First-principles data

AcMg2Ag (space group Cmcm) was studied in r2SCAN, where its interband ε2 at 3 eV equals 8.5 and its interband ε2 at 5 eV equals 2.3.
Within r2SCAN, MgHfPdAu (space group F-43m) is found to have a R(450 nm) of 35 %, a R(550 nm) of 43 %, a R(633 nm) of 55 % and a R(650 nm) of 60 %.
Within r2SCAN, Sc8As3PS3 (space group R-3m) is found to have an elastic constant C11 of 162 GPa, an elastic constant C12 of 43.1 GPa, an elastic constant C13 of 56.2 GPa, an elastic constant C33 of 153 GPa, an elastic constant C44 of 70.2 GPa and an elastic constant C14 of -16.1 GPa.
Within r2SCAN, EuAgW2O8 (space group C2/m) is found to have an E_hull of 0.0 meV per atom, a cohesive energy (E_coh) of 5.96 eV/atom, a mass per unit volume of 8.00 g cm⁻³ and a ΔHf (incl. SOC) of -2.316 eV/atom.
Within r²SCAN+U, scheelite-type yttrium chromate(V) is found to have an effective mass of electrons of 2.20 m0.
Within r²SCAN+rVV10, CsAuO (space group I4/mmm) is found to have an elastic constant C11 of 51.1 GPa, an elastic constant C12 of 21.3 GPa, an elastic constant C13 of 15.7 GPa, an elastic constant C33 of 59.5 GPa, an elastic constant C44 of 5.9 GPa and an elastic constant C66 of 15.8 GPa.
Zr2Ni3Ga (space group P63/mmc) was studied in r2SCAN, where its minimum Ni–Ni interatomic distance equals 2.46 Å, its minimum Ni–Ga interatomic distance equals 2.47 Å and its minimum Zr–Ni interatomic distance equals 2.80 Å.
Within r2SCAN, Hf4Rh7Sn6 (space group Im-3m) is found to have a calculated Eg (with SOC) of 0.00 eV.
V6AuGe (space group Pm-3) was studied in r2SCAN, where its R(450 nm) equals 58 %, its R(550 nm) equals 60 %, its R(633 nm) equals 60 % and its R(650 nm) equals 59 %.
Within r2SCAN, Sc2MoFe3 (space group P63/mmc) is found to have a minimum Fe–Fe interatomic distance of 2.47 Å, a minimum Mo–Fe interatomic distance of 2.55 Å and a minimum Sc–Fe interatomic distance of 2.92 Å.
Within r2SCAN, Li2CaOsO6 (space group P21/c) is found to have a n(Os 5d) per atom summed over filled states of 4.6, a centroid of the occupied Os 5d PDOS (E_VBM = 0) of -5.54 eV, a n(O 2p) per atom summed over filled states of 4.9 and a centroid of the occupied O 2p PDOS (E_VBM = 0) of -2.08 eV.
Within r2SCAN, scandium oxysulfide (space group Fddd) is found to have a density of states effective mass for electrons of 1.2 m0, a CB effective density of states at room temperature of 3.4e+19 cm⁻³, an energy of the next conduction band above the lowest one of 0.36 eV, a hole effective mass mh* of 1.5 m0, a m*_DOS,h of 1.9 m0 and an effective density of states for holes at room temperature of 6.4e+19 cm⁻³.
Ho5Tl3 (space group P63/mcm) was studied in r2SCAN, where its minimum Ho–Tl interatomic distance equals 3.12 Å.
ScMnCu4 (space group F-43m) was studied in r²SCAN + SOC, where its orbital magnetic moment of manganese with spins along the a axis equals 0.003 μB and its orbital magnetic moment of copper with spins along the a axis equals 0.005 μB.
Within r2SCAN, Y2Pd5Cu5 (space group Pmmm) is found to have a mean Bader charge on yttrium atoms of 1.83 e, a mean Bader charge on palladium atoms of -0.65 e and a mean Bader charge on copper atoms of -0.08 e.
Li4Sm3Ge4 (space group Immm) was studied in r2SCAN, where its interband ε2 at 0.5 eV equals 28, its interband ε2 at 0.75 eV equals 18, its interband ε2 at 1 eV equals 15, its interband ε2 at 1.25 eV equals 14, its interband ε2 at 1.5 eV equals 14 and its interband ε2 at 2 eV equals 17.